{"formula": "amorphous InGaZnO4", "case": "Zn atom (neighbours O at 1.98, 2.00 and 2.01 Å; H at 1.65 Å; nearest metal Zn at 2.66 Å; 1.65 Å from the defect) at an O vacancy holding one H (charge +1; as H on metal; the missing O was bonded to 1 Ga and 3 Zn; nearest metals Zn at 1.8 Å, Zn at 1.9 Å, Zn at 2.6 Å, Ga at 3.0 Å and In at 3.4 Å)", "xc": "HSE06 on r2SCAN geometries", "remark": "such values missed their lab check; a learned potential made the glass", "quadrupole coupling C_Q of ⁶⁷Zn [MHz]": -14.9, "field-gradient asymmetry η": 0.33}